Computed values

1. Ti4RuPd (P4/mmm, no. 123): PBEsol+DMFT calculated Eg 0.00 eV
2. ordered CuGa0.5Al0.5Se0.5S1.5 (P1, no. 1): r2SCAN+D3(BJ) calculated Eg 1.49 eV
3. AlNiF6 (R-3), on the lattice of CrNiF6: DFT-LDA calculated Eg 0.00 eV
4. GaAl2B2N5 (R3m, no. 160), -2.25% biaxial strain in the (0001) plane: HSE06 hybrid DFT calculated Eg 3.48 eV
5. zinc telluride: DFT-LDA calculated Eg 1.34 eV; vs measured: band gap = 2.26 eV (298 K)
6. LaPd2Au (P4/mmm, no. 123): vdW-DF3-opt1 calculated Eg 0.00 eV
7. In7As2Sb5 (R3m, no. 160): HSE06 hybrid DFT calculated Eg 0.00 eV
8. In3AlPAs3 (Pmm2), at 2 GPa: PBEsol+D3(BJ) calculated Eg 0.37 eV
9. Ca2RuZn3 (R-3m, no. 166): r2SCAN meta-GGA calculated Eg 0.00 eV
10. Mo3In (Cmmm, no. 65), on the lattice of Nb3In: HSE06 hybrid DFT calculated Eg 0.00 eV
11. PbSnS2 (Pmmn), on the lattice of PbSnSe2: HSE06 hybrid DFT calculated Eg 0.85 eV; vs measured: unstrained PbSnS2 (Pnma): optical gap = 1.05 eV
12. Rh2PtCuAl4 (C222, no. 21): HSE06 hybrid DFT calculated Eg 0.00 eV
13. TeAsCl (P63mc, no. 186), +1.2% uniaxial strain along [1-100]: GAM calculated Eg 1.20 eV
14. antifluorite Na2Se (Fm-3m): N12 calculated Eg 2.05 eV
15. Cd2Y6Ga3Si (I4mm, no. 107): HSE06 hybrid DFT calculated Eg 0.00 eV
16. SnCd4SeTe4 (R3m, no. 160): r2SCAN meta-GGA calculated Eg 0.75 eV